Calculated properties

Calculations on Al3 Cr6 Ga2 in P6_3mc with DFT (PBE) yield a magnetic moment of 0.00 Bohr magnetons per atom. With DFT (PBE), we obtain for Al7 La2 Ni1 in I4_1md a magnetic moment of 0.00 Bohr magnetons per atom. Calculations on Ni2 O5 Sr3 in Immm ((100) in-plane biaxial strain of +2.4%, no out-of-plane cell relaxation) with DFT (PBE) yield a magnetic moment of 0.08 Bohr magnetons per atom. With revPBE, we obtain for Al1 Co1 Ru1 Sn1 in P4mm (at the lattice parameters of RuCoGaAl) a magnetic moment of 0.05 Bohr magnetons per atom.